Relaxed structures from a DFT study of these cases, among others:
- the reaction HF(g) → HF(surface, split or whole) on initially bare amorphous InGaZnO4, after adsorbing 0.9 HF per nm²
- the reaction HF(g) → HF(surface, split or whole) on initially bare amorphous InGaZnO4, after adsorbing 1.7 HF per nm²
- the removal of one surface atom as ZnF2(g) on initially bare amorphous InGaZnO4, after adsorbing 1.7 HF per nm²
- the removal of one surface atom as H2O(g) on initially bare amorphous InGaZnO4, after adsorbing 1.7 HF per nm²
- the reaction HF(g) → HF(surface, split or whole) on initially bare amorphous InGaZnO4, after adsorbing 3.4 HF per nm²
- the removal of one surface atom as InF3(g) on initially bare amorphous InGaZnO4, after adsorbing 3.4 HF per nm²
- the removal of one surface atom as GaF3(g) on initially bare amorphous InGaZnO4, after adsorbing 3.4 HF per nm²
- the removal of one surface atom as ZnF2(g) on initially bare amorphous InGaZnO4, after adsorbing 3.4 HF per nm²

They can include metastable forms and reference structures, such as a clean host or a free molecule. Learned potentials proposed many of the starting structures, and made any amorphous part.

The surface at one coverage (F14Ga12H20In12O51Zn12), relaxed in r2SCAN+rVV10 with the first 49 atoms held:
121
Lattice="10.829 0 0 0.3179 10.7511 0 0 0 31" pbc="T T F"
H 6.159 1.301 2.038
H 9.985 6.903 2
O 6.706 1.677 2.732
H 1.831 8.44 2.737
O 10.09 6.826 2.95
O 8.868 9.608 3.05
H 6.772 5.285 3.134
O 2.513 8.651 3.381
H 3.297 10.146 3.561
Zn 3.717 7.121 3.902
Zn 6.086 3.032 4.03
O 6.423 4.947 3.963
O 2.601 5.678 4.016
In 7.698 0.346 4.124
Zn 0.766 6.134 4.088
Ga 9.493 8.29 4.071
O 3.888 10.652 4.162
O 5.386 7.717 4.442
O 4.489 2.702 5.114
O 0.259 7.92 5.051
O 1.716 3.176 5.243
Zn 1.709 9.127 5.236
Ga 4.83 9.322 5.173
O 7.258 2.042 5.269
In 2.622 1.39 5.402
H 9.552 5.044 5.396
O 10.501 5.272 5.447
O 6.345 10.305 5.376
O 8.415 7.617 5.45
In 3.377 4.463 5.578
In 6.727 6.307 5.645
O 9.246 10.389 5.787
O 0.994 0.127 5.881
O 3.435 8.629 6.243
In 5.629 1.426 6.6
O 8.09 4.944 6.619
O 4.987 5.459 6.582
Ga 10.218 0.599 6.681
O 9.913 2.411 6.734
Zn 8.079 2.971 6.749
In 10.23 7.105 6.838
In 7.68 9.351 6.783
In 0.573 3.853 6.89
O 3.678 0.929 7.12
O 2.184 5.177 7.183
Zn 4.381 7.154 7.381
O 6.287 7.765 7.385
O 6.467 2.804 7.964
Zn 2.419 8.977 7.968
O 0.584 8.479 7.871
O 6.56 10.733 8.122
Zn 5.731 4.595 8.235
O 10.401 5.483 8.175
O 8.787 8.296 8.285
O 1.35 2.433 8.393
O 9.942 0.286 8.483
Ga 8.681 4.961 8.51
H 6.07 10.022 8.641
Ga 2.75 1.269 8.662
O 3.356 7.472 8.927
Ga 10.231 9.299 9.031
O 7.131 5.741 9.124
In 2.371 5.64 9.231
Ga 7.191 7.587 9.216
O 8.815 3.316 9.337
O 2.575 10.403 9.303
O 4.249 4.602 9.53
In 10.458 2.045 9.55
H 4.077 2.974 9.595
O 4.131 1.982 9.665
In 6.278 1.476 9.806
O 5.931 8.801 9.853
F 8.039 10.544 10.169
Zn 4.33 8.043 10.58
F 0.511 3.644 10.714
O 1.21 6.353 10.744
O 10.368 9.068 10.836
O 6.461 3.264 10.863
O 8.047 7.872 10.985
H 9.515 8.557 11.011
F 0.486 0.889 11.116
F 8.98 1.715 11.212
Ga 5.151 4.581 11.177
Ga 8.232 3.516 11.261
O 9.127 5.157 11.28
Zn 2.51 10.667 11.251
O 5.699 0.35 11.487
Ga 6.939 9.446 11.456
F 4.034 6.239 11.569
Ga 10.946 5.247 11.709
O 2.955 8.836 11.69
H 4.857 0.542 11.94
F 6.497 5.674 11.86
Zn 1.066 7.996 11.96
Ga 8.31 6.553 12.233
F 3.198 1.081 12.362
Zn 10.073 10.691 12.364
H 3.865 2.928 12.51
O 4.079 3.877 12.504
F 5.687 8.482 12.496
H 3.235 8.756 12.615
O 10.248 6.929 12.729
F 8.298 9.897 12.709
F 0.84 9.732 12.973
F 8.366 3.363 13.076
O 1.086 4.662 13.164
H 1.093 3.694 13.368
H 2.157 1.713 13.618
In 3.068 5.374 13.639
F 2.15 7.197 13.575
H 5.208 7.181 13.582
H 9.247 2.062 13.657
H 10.355 6.878 13.688
O 9.794 1.262 13.836
F 7.766 6.622 13.909
H 10.69 1.565 14.095
O 1.524 2.231 14.153
O 4.903 6.473 14.193
H 5.723 6.025 14.451
H 2.053 2.719 14.817
F 3.013 4.234 15.267
